Calculated properties

| formula | space group | system | method | remark | ΔE_f [eV] |
|---|---|---|---|---|---|
| Mn2Ni5Ge | Pbam, orthorhombic | neutral nickel vacancy (V_Ni) (site 2 of 3), pure-element reservoirs, 32-atom supercell | DFT (PBEsol) | - | 1.55 |
| Ca2Pt7CuP3 | I-4m2, tetragonal | neutral phosphorus vacancy (V_P) (5-fold site), pure-element reservoirs, 26-atom supercell | hybrid DFT (HSE06) | doubtful: it includes the strain energy of another functional's geometry | 3.60 |
| CaAgF4 | C2/c, monoclinic | neutral silver vacancy (V_Ag), pure-element reservoirs, 24-atom supercell | MS0 | doubtful: it includes the strain energy of another functional's geometry | 1.90 |
| CaCoGa4 | P21/m | neutral Ca interstitial, 24-atom cell, from the pure elements | PET-OMAD-S (machine-learned potential) | - | 1.41 |
| Hf4TaSe10 | P-3m1, trigonal | neutral fluorine in an interstitial position (F_i), pure-element reservoirs, 45-atom supercell | r2SCAN+D3(BJ)-ATM | doubtful: it includes the strain energy of another functional's geometry | -1.59 |
| Ru2IrCuAl4 | P4/mmm, tetragonal | neutral iridium vacancy (V_Ir), pure-element reservoirs, 32-atom supercell | hybrid DFT (HSE06) | doubtful: it includes the strain energy of another functional's geometry | 2.22 |
| MnFeNi6 | P4/mmm, tetragonal | neutral nickel vacancy (V_Ni) (next to 4 Mn and 8 Ni), pure-element reservoirs, 32-atom supercell | PET-OMat-S (machine-learned potential) | - | 1.79 |
| 2H-vanadium diselenide | - | neutral oxygen in an interstitial position (O_i), 24-atom simulation cell, V-rich chemical potentials | rVV10 | - | 2.13 |
| Y6ZnTe2 | P-62m, hexagonal | neutral zinc-on-tellurium antisite (Zn_Te), pure-element reservoirs, 27-atom supercell | DFT (r2SCAN) | - | 2.78 |
| W2MoSiC4 | P3m1 | neutral Si-on-Mo antisite, 32-atom cell, from the pure elements | SCAN+rVV10 | doubtful: it includes the strain energy of another functional's geometry | -0.38 |
| B2PAs | Cm, monoclinic | neutral arsenic-on-phosphorus antisite (As_P), 36-atom supercell under +1.2% (10-10) biaxial strain ({211} of the parent cubic lattice), pure-element chemical potentials | DFT (PBEsol) | - | 0.69 |
| HfPd6In | P4/mmm | neutral In-on-Pd antisite (next to 4 In and 8 Pd), 32-atom cell, from the pure elements | DFT (PBEsol) | - | -0.11 |
| BaPdP | P-6m2, hexagonal | neutral barium self-interstitial (Ba_i), pure-element reservoirs, 24-atom supercell | DFT (PBEsol) | - | 2.43 |
| Sc2SbBi | R-3m, rhombohedral | neutral bismuth-on-antimony antisite (Bi_Sb), pure-element reservoirs, 28-atom supercell | hybrid DFT (HSE06) | doubtful: it includes the strain energy of another functional's geometry | 0.55 |
| Sc2AgSi2 | P4/mbm, tetragonal | neutral scandium-on-silver antisite (Sc_Ag), pure-element reservoirs, 30-atom supercell | r2SCAN+SOC | doubtful: it includes the strain energy of another functional's geometry | -0.37 |
| WMoS2Te2 | P-3m1, trigonal | neutral tellurium self-interstitial (Te_i), pure-element reservoirs, 48-atom supercell | DFT (r2SCAN) | doubtful: it includes the strain energy of another functional's geometry | 2.91 |
| HfZr2B6 | P-31m, trigonal | neutral zirconium vacancy (V_Zr), pure-element reservoirs, 27-atom supercell | DFT (LDA) | doubtful: it includes the strain energy of another functional's geometry | 6.33 |
| Cu4Ga3AlSe8 | P1, triclinic | neutral selenium vacancy (V_Se) (site 7 of 8), pure-element reservoirs, 32-atom supercell | DFT (PBEsol) | - | 2.89 |
| Ga6AlAs4Sb3 | Cm, monoclinic | neutral arsenic vacancy (V_As) (site 3 of 4), pure-element reservoirs, 42-atom supercell | DFT (PBEsol) | - | 2.97 |
| Hf2VS4Te2 | - | neutral sulfur vacancy (Vac_S) (next to 1 Hf and 2 V) in a sheet, pure-element reservoirs, 27-atom supercell | r2SCAN+D3(BJ) | doubtful: it includes the strain energy of another functional's geometry | 1.76 |
| Hf2GeAs3 | P-4m2, tetragonal | neutral arsenic vacancy (V_As) (5-fold site), pure-element reservoirs, 24-atom supercell | DFT (PBEsol) | - | 2.64 |
| VMo2TaS8 | Pmm2, orthorhombic | neutral molybdenum vacancy (Vac_Mo) (site 2 of 2), pure-element reservoirs, 24-atom supercell | BEEF-vdW | doubtful: it includes the strain energy of another functional's geometry | 4.59 |
| BeHg2Te3 | P3m1 | neutral Hg vacancy (site 1 of 4), 36-atom cell, from the pure elements | DFT (r2SCAN) | - | 0.87 |
| ScBi2S4Br | C2/m, monoclinic | neutral bismuth vacancy (V_Bi), pure-element reservoirs, 48-atom supercell | DFT (PBEsol) | doubtful: it relaxed to a cell whose proportions differ from the given one's by over 8% | 4.14 |